First-principles data

Within sX-LDA, zinc-blende BeS in F-43m (+2% biaxial strain in the (110) plane, other dimensions held) is found to have a calculated energy gap of 3.5 eV. Experiment gives unstrained BeS (F-43m) a band gap of 5.5 eV.
In<sub>2</sub>CoSc<sub>3</sub> in P4/mmm ((110) plane strained biaxially by +1.2%) was studied in HSE06, where its calculated energy gap equals 0.0 eV.